AgVO2(NO3) (space group P21/m, no. 11) / HSE06+D3 / calculated least direct gap 3.18 eV / density 4.08 g/cm³